| crystal | space group | case | method | remark | result | measured |
|---|---|---|---|---|---|---|
| GaGd | Cmcm | +0.5% biaxial strain in the (001) plane | PBEsol | - | volume 23.8 Å³ per atom | - |
| NbTaCs2O6 | P4/mmm | - | PBEsol | - | Hill shear modulus 123.5 GPa; Young's modulus (Voigt–Reuss–Hill average) 303.7 GPa; second-order elastic constant C11 369.7 GPa; second-order elastic constant C12 96.04 GPa; second-order elastic constant C13 95.92 GPa | - |
| SbWAs3 | R-3c | - | TPSS | doubtful: it includes the strain energy of another functional's geometry | formation enthalpy 0.29 eV/atom | - |
| Ti3ZrGe4Si4 | C2 | -1% uniaxial strain along [001] | PBEsol | - | density of states N(E) averaged over approximately EF ± 0.4 eV 0.351 states/eV per atom; E_strained − E_unstrained 1.594 meV per atom; uniaxial stress (tension positive) -3.334 GPa | - |
| W2IrPt | Pmm2 | - | r²SCAN | - | density of states N(E) averaged over approximately EF ± 0.2 eV 0.482 states/eV per atom; ⟨vF⟩ 5.522 10⁵ m/s | - |
| Ni3Co2Si10 | Immm | - | PBE | - | length of lattice vector a 3.814 Å; cell length b 5.383 Å; cell length c 19.05 Å; crystallographic density Dx 4.881 g/cm3; ⟨dNN⟩ 2.319 Å; minimum first-shell coordination distance d_min of Ni 2.336 Å | - |
| MnNbO4 | Cmmm | - | PBE | not the ground state | net magnetic moment μ 0.67 μB/atom | - |
| TiSiO4 | Cc | - | r²SCAN | - | formation enthalpy -3.13 eV/atom | - |
| ZrHfN2 | P4/mmm | - | AM05 | doubtful: it includes the strain energy of another functional's geometry | formation enthalpy -1.81 eV/atom | - |
| AlCo3C | Pm-3m | on the lattice of Co3SnC | r²SCAN | - | net magnetic moment μ 0.64 μB/atom | - |
| YLa3N | Pm-3m | - | MACE-MPA-0 (machine-learned potential) | without LO-TO splitting | maximum zone-center phonon frequency (no LO-TO splitting) 142 1/cm | - |
| In2BSb3 | Imm2 | +1.2% uniaxial strain along [001] | r²SCAN | - | density of states N(E) averaged over approximately EF ± 0.2 eV 0.045 states/eV per atom; E_strained − E_unstrained 0.822 meV per atom; uniaxial stress (tension positive) 0.804 GPa | - |
| B2S2Te | I4_1md | at 1.5 GPa | mBJ | - | electron effective mass 1.24 m0 | - |
| YSn2 | Fd-3m | - | r²SCAN | - | volume 27.2 Å³ per atom | - |
| ScTeCl | - | isolated sheet, on the lattice of GaTeCl | r²SCAN | - | EA 5.22 eV | - |
| cubic Heusler Mn3Ge | Fm-3m | - | LDA (VWN) | doubtful | net magnetic moment μ 0.26 μB/atom | Mn3Ge (D0_22, I4/mmm): saturation moment per atom = 0.23 μB (298 K, composition Mn3.4Ge) |